DFT results

clean W(110) surface, reaction Mo(NMe2)4 → Mo(NMe2)3* + NMe2* (Mo(NMe2)4 = tetrakis(dimethylamido)molybdenum) at a full inhibitor layer of acetic acid (bound by AcOH → C2H3O2* + ½ H2; 7.4 per nm²), less one molecule per cell,, 1.48 nm² cell
functional: optB88-vdW//r2SCAN+rVV10
remark: not checked against measurements; from a constrained structure, not a true saddle; the inhibitors move aside, over an unknown barrier
transition-state energy (relative to the separated reactants): 3.70 eV
activation barrier (from the adsorbed state): 4.30 eV
shift of the transition-state energy by the inhibitor (inhibited less uninhibited surface, each at its best site): 7.87 eV

amorphous HfO2 with 6.7 OH per nm², reaction O-H* + HfCl4 → O-HfCl3* + HCl at a full inhibitor layer of trimethoxy(propyl)silane (bound by Si(nPr)(OMe)3 + H* → SiC5H13O2* + CH4O; 2.5 per nm²), 1.19 nm² cell
functional: HSE06-D3(BJ)//r2SCAN+rVV10
remark: not checked against measurements; from a constrained structure, not a true saddle; one patch of a glass that a learned potential made; the true top may be higher
transition-state energy (relative to the separated reactants): 0.50 eV
activation barrier (from the adsorbed state): 1.60 eV
shift of the transition-state energy by the inhibitor (inhibited less uninhibited surface, each at its best site): 2.26 eV

amorphous SiO2 surface with an OH density of 4.1 nm⁻², reaction O-H* + RuO4 → O-RuO3(OH)* at a full inhibitor layer of pivalic acid (bound by tBuCOOH + OH* → C5H9O2* + H2O; 2.8 per nm²), less one molecule per cell,, 1.45 nm² cell
functional: HSE06-D3(BJ)//r2SCAN+rVV10
remark: not checked against measurements; one patch of a glass that a learned potential made; the slab has a lower form
transition-state energy (relative to the separated reactants): 0.95 eV
activation barrier (from the adsorbed state): 1.54 eV
shift of the transition-state energy by the inhibitor (inhibited less uninhibited surface, each at its best site): 0.14 eV

a-Si3N4, reaction Si-N + H2S → Si-SH + H-N of one molecule with one Si-N bond, at one 1.65 Å bond picked as typical, with the attacked Si bonded to 4 N, and the leaving N to 2 Si at an angle of 129° to the bond
functional: rev-vdW-DF2 on r2SCAN+rVV10 geometries
remark: barely checked against measurements; a learned potential made the glass; other bonds change too; probably about 0.2 eV too low, to judge by coupled cluster on molecules; the highest of 2 saddles; the attacked bond doesn't fully break; the search may have missed a lower form
transition-state energy (relative to the free gas and the empty glass): 4.66 eV
activation barrier (from the molecule's lowest state beside the bond): 0.81 eV

clean Ru(0001) surface, reaction Hf(NMe2)4 → Hf(NMe2)3* + NMe2* (Hf(NMe2)4 = tetrakis(dimethylamido)hafnium) at a full inhibitor layer of butylphosphonic acid (bound by BuPO3H2 → PC4H10O3* + ½ H2; 5.7 per nm²), less one molecule per cell,, 1.57 nm² cell
functional: rev-vdW-DF2//r2SCAN+rVV10
remark: not checked against measurements; a surface atom is drawn up, over an unknown barrier; from a constrained structure, not a true saddle; the reference layer relaxed to a lower form
transition-state energy (relative to the separated reactants): 6.29 eV
activation barrier (from the adsorbed state): 6.84 eV
shift of the transition-state energy by the inhibitor (inhibited less uninhibited surface, each at its best site): 8.85 eV

amorphous Al2O3 surface with an OH density of 7.2 nm⁻², reaction MoCl5 → MoCl4* + Cl* at a full inhibitor layer of benzenethiol (bound by PhSH + OH* → C6H5S* + H2O; 2.7 per nm²), less one molecule per cell,, 1.11 nm² cell
functional: rev-vdW-DF2//r2SCAN+rVV10
remark: not checked against measurements; one patch of a glass that a learned potential made; the slab has a lower form
transition-state energy (relative to the separated reactants): -0.67 eV
activation barrier (from the adsorbed state): 0.88 eV
shift of the transition-state energy by the inhibitor (inhibited less uninhibited surface, each at its best site): 0.74 eV
reaction energy (from the separated reactants to the adsorbed products): -0.97 eV